With r2SCAN+rVV10, we obtain for a neutral W-site vacancy (site 1 of 3) in AlTaW6 (P4/mmm) (simulation box of 32 atoms) a DOS within ~0.4 eV of EF of 0.656 states/eV per atom.

Calculations on the C2CoSc (100) surface (P4/nmm) (d_slab = 8.3 Å) with r²SCAN yield a surface formation energy of 2.38 J m⁻².

With optB88-vdW, we obtain for the (111) surface of vacancy-ordered double perovskite Cs2TeCl6 (Fm-3m) (12.0 Å film) an E_vac − E_CBM of 3.55 eV.

With GGA-PBEsol, we obtain for BrI5PbTh (Cc) an E_f of -1.23 eV/atom.

Calculations on the chalcopyrite CuGaSe2 (110) surface (I-42d) (d_slab = 4.0 Å) with HSEsol yield an E_vac − E_CBM of 3.47 eV. In the lab, CuGaSe2 (I-42d) shows an electron affinity of 4 eV.

Calculations on the Al2InZn2 (100) surface (I4/mmm) (d_slab = 7.9 Å) with BEEF-vdW yield a WF of 4.47 eV.

Calculations on the NiP2Y (100) surface (I-4m2) (d_slab = 7.5 Å) with MACE-MPA-0 (machine-learned potential) yield a surface formation energy of 1.53 J m⁻².

Calculations on RbK2Br3 (P-3m1) with LDA yield an electron band mass of 0.34 mₑ.